DFT results

HSE06 hybrid DFT run on K2NiF4-type Ca2SiO4 (I4/mmm), interstitial O finished: E(0/+) - E_VBM = 0.29 eV, E_CBM - E(0/+) = 5.84 eV, E(2-/0) - E_VBM = 3.23 eV, E_CBM - E(2-/0) = 2.90 eV
r2SCAN+rVV10 with HSE06 band edges run on BiSb3Se6 (P2_1/m), V_Bi, in the growth that favours it most (remark: further charges may be stable) finished: energy of defect formation with the Fermi level at the gap centre = -0.07 eV